Computed values

ωB97M-V/SMD//B3LYP-D4 run on the fourth transition state in the aqueous oxidation of the In-P bond of In(OH)2(H2O)-PH2 (a cluster model of InP) by H2O2, 3 further explicit waters, etchant at 1 mol/L, multistep oxidation; at this point: In-O forms finished: In-P Wiberg bond order (bond to the leaving group) = 0.73, IAO net charge q(In) of the central atom = 1.36 e, leaving-phosphorus IAO charge = 0.90 e, Wiberg bond order (WBO) of the forming indium–oxygen bond = 0.08
rev-vdW-DF2//r²SCAN+rVV10 run on bare Ru(0001) surface, reaction RuO4 → RuO4* (between the inhibitors) at a full inhibitor layer of ethanethiol (bound by EtSH → C2H5S* + ½ H2; 6.3 per nm²), surface cell area 1.57 nm² (remark: not checked against measurements; the adsorbed precursor is ionized, so this holds only at about one per cell; the inhibitors move aside, over an unknown barrier; the top may be a constrained point on the way into the layer) finished: activation energy E_a referenced to the adsorbed state = 1.07 eV
rev-vdW-DF2 run on the reaction PO* → O* + P* on Al/Ir-terminated IrAl(110) (remark: not checked against measurements) finished: ΔE of reaction with adsorbates at infinite separation = 0.00 eV
r²SCAN run on an O vacancy holding one H in amorphous In-Ga oxide (In:Ga = 1:5), charge +1, with H bonded to Ga at 1.67 Å, Ga at 1.76 Å, and 2.59 Å from the nearest O (remark: a learned potential made the glass; this method's wavenumbers just missed their lab check) finished: highest harmonic wavenumber of H = 1596 1/cm, Q_B(H) = -0.45 e